Computed values

anatase TiO₂ [#141], substitutional N on the O site (NO) by HSE06 hybrid DFT (remark: a further charge may be stable; not checked against measurements) -> most positive stable charge 5 e, lowest stable charge state q -1 e
sinoite (Si₂ON₂), substitutional Pt on the Si site (PtSi) by DD-RSH-CAM (remark: the carriers may be the host's own; a charge may not be stable) -> most positive stable charge 2 e
4H-SiC, substitutional N on the C site (NC), on the 2b site with 4 Si neighbours at a mean 1.88 Å by HSE06 hybrid DFT (remark: this method missed its lab check) -> most positive stable charge 1 e, lowest stable charge state q 0.00 e
α-TeO₂ [#92], substitutional Nb on the Te site (NbTe) by HSE06 hybrid DFT (remark: this method missed its lab check) -> most positive stable charge 1 e, lowest stable charge state q -1 e
zinc-blende CdS, As interstitial (Asᵢ) by HSE06 hybrid DFT (remark: a lower state may be missing; the guest may have taken a host atom's site; a further charge may be stable; this method missed its lab check) -> most positive stable charge 3 e, lowest stable charge state q -1 e
monoclinic ordered Hf₀.₅Zr₀.₅O₂ [#4], substitutional S on the O site (SO), an ordered alloy, on the 2a site with 2 Zr + 1 Hf + 1 O neighbours at a mean 2.21 Å by HSE06 hybrid DFT (remark: a further charge may be stable; a charge may not be stable) -> most positive stable charge 4 e, lowest stable charge state q -2 e
tetragonal BaTiO₃ [#99], Mg interstitial (Mgᵢ) by HSE06 hybrid DFT (remark: the perfect host is probably unstable at 0 K; a lower state may be missing; a further charge may be stable; this method missed its lab check) -> most positive stable charge 2 e, lowest stable charge state q 0.00 e
cubic ordered In₀.₇₅Al₀.₂₅As [#215], substitutional Hf on the In site (HfIn), an ordered alloy by DD-RSH-CAM (remark: this method missed its lab check) -> most positive stable charge 1 e, lowest stable charge state q 0.00 e
alpha-SnO [#129], substitutional Br on the O site (BrO) by r2SCAN+rVV10 with HSE06 band edges (remark: this method missed its lab check) -> most positive stable charge 1 e, lowest stable charge state q 0.00 e
rutile SnO₂, Pt interstitial (Ptᵢ) by r2SCAN with HSE06 band edges (remark: a further charge may be stable; a lower state may be missing) -> most positive stable charge 4 e, lowest stable charge state q 0.00 e
α-Al₂O₃, substitutional Nb on the Al site (NbAl) by DD-RSH-CAM -> most positive stable charge 2 e, lowest stable charge state q -1 e
Cu adatom on a freestanding 1T-phase PtSe₂ monolayer by HSE06 hybrid DFT -> stable charge state, max. 1 e, minimum stable defect charge q_min -1 e
alpha-quartz SiO₂, K interstitial (Kᵢ) by DD-RSH-CAM (remark: a lower state may be missing; a further charge may be stable; this method missed its lab check) -> most positive stable charge 1 e, lowest stable charge state q 0.00 e
monoclinic ordered Sc₀.₁₂₅Al₀.₈₇₅N [#8], substitutional Sn on the Al site (SnAl), an ordered alloy, on the 2a site with 4 N neighbours at a mean 1.91 Å by DD-RSH-CAM (remark: a further charge may be stable; this method missed its lab check) -> most positive stable charge 1 e
zinc-blende GeSi [F-43m], Sb on Si's site by r2SCAN with HSE06 band edges (remark: a further charge may be stable; this method missed its lab check) -> most positive stable charge 1 e, lowest stable charge state q 0.00 e
AlAs, B interstitial (Bᵢ) by DD-RSH-CAM (remark: a lower state may be missing; the guest may have taken a host atom's site; this method missed its lab check) -> most positive stable charge 3 e